First-principles data

DFT (LDA) run on rhombohedral SrLa2HfO6 (space group No. 148) (remark: doubtful: it includes the strain energy of another functional's geometry) finished: energy of formation = -3.66 eV/atom
rev-vdW-DF2 run on orthorhombic ZrNiAs (space group No. 63) finished: volume = 16.8 Å³/atom
MACE-MPA-0 (machine-learned potential) run on orthorhombic In2Ga3As5 (space group No. 44) finished: shear modulus (Hill average) = 25.13 GPa, Young's modulus (Hill average) = 65.51 GPa, Poisson's ratio (Hill average) = 0.303, Vickers hardness (empirical estimate) = 3.795 GPa, longitudinal speed of sound in a polycrystal = 4.145 km/s, transverse speed of sound in a polycrystal = 2.202 km/s
optB88-vdW run on rhombohedral SbGaCl6 (space group No. 148) finished: hole mass (harmonic mean over directions) = 1.497 m_e
DFT (PBEsol) run on MgAl10O16 (space group R3m), +1.6% uniaxial strain along [1-100] finished: energy relative to the unstrained cell = 2.145 meV/atom, uniaxial stress, positive in tension = 4.800 GPa
DFT (r2SCAN) run on MgY2SiO6 (space group R-3) finished: lattice constant a = 5.304 Å, lattice constant c = 12.61 Å, density = 5.287 g/cm³, mean distance to the nearest neighbour = 1.902 Å
rev-vdW-DF2 run on PbCl2-type SnCl2, Pnma symmetry before optimization finished: energy of formation = -1.19 eV/atom; vs measured: formation enthalpy = -336 kJ/mol
DFT (r2SCAN) run on Sc4BiSe3 (space group Fmmm) finished: volume = 22.2 Å³/atom
PET-OMat-S (machine-learned potential) run on SnSe (space group I4/m), -1.6% biaxial strain in the (001) plane finished: energy relative to the unstrained cell = 1.029 meV/atom, mean in-plane stress, positive in tension = -0.303 GPa
PET-MAD-S 1.6 (machine-learned potential) run on hexagonal YZnIn (space group No. 194) finished: bulk modulus = 66 GPa
PET-MAD-S 1.6 (machine-learned potential) run on monoclinic Ga2AlPSe3 (space group No. 8) finished: volume = 23.6 Å³/atom
DFT (r2SCAN) run on tetragonal ScPb2TaO6 (space group No. 123), at p = 4 GPa (remark: doubtful) finished: mean electron mass = 0.47 m_e
hybrid DFT (HSE06) run on monoclinic WCo4Rh4 (space group No. 8), +1% biaxial strain parallel to (100) finished: density of states within about 0.2 eV of the Fermi level = 0.435 states/eV per atom, spin polarisation near the Fermi level = -30.93 %, largest spin moment on one atom = 2.243 μB
DFT (r2SCAN) run on rhombohedral Na2InBiI6 (space group No. 146), -1% biaxial strain parallel to (0001) finished: hole mass (harmonic mean over directions) = 0.427 m_e
r2SCAN+rVV10 run on Ag2Ni (space group P-3m1) finished: density of states within about 0.2 eV of the Fermi level = 0.645 states/eV per atom, mean Fermi velocity = 4.708 10⁵ m/s
rVV10 run on monoclinic C13H6Cl2N3O2 (space group No. 14), -4.5% biaxial strain parallel to (001) finished: energy relative to the unstrained cell = 3.921 meV/atom, mean in-plane stress, positive in tension = -1.298 GPa
DFT (r2SCAN) run on orthorhombic Ru2Pt3Ag3 (space group No. 25) finished: calculated band gap = 0.00 eV
DFT (r2SCAN) run on Cd6ZnS3Te4 (space group R3m) finished: mean electron mass = 0.11 m_e
r2SCAN+rVV10 run on orthorhombic MgIrRuMnC (space group No. 47) (remark: not the ground state) finished: energy of formation = -0.14 eV/atom
hybrid DFT (HSE06) run on monoclinic Sr2Fe2BiSbN (space group No. 8) finished: density of states within about 0.2 eV of the Fermi level = 0.099 states/eV per atom, spin polarisation near the Fermi level = -8.04 %, largest spin moment on one atom = 2.948 μB
r2SCAN+D3(BJ) run on ScPS4 (space group P-1) finished: mean electron mass = 0.99 m_e
DFT (r2SCAN) run on monoclinic Ta3Ir2PdGaAlIn (space group No. 6), -0.75% uniaxial deformation along [001] finished: volume = 16.1 Å³/atom
HLE16 run on tetragonal K2HgSiSe4 (space group No. 121), lattice parameters set to K2HgGeSe4 values finished: hole mass (harmonic mean over directions) = 1.931 m_e
DFT (PBEsol) run on cubic Rb2KYF6 (space group No. 225) finished: lowest optical phonon at the zone centre (negative if imaginary) = -89.08 cm⁻¹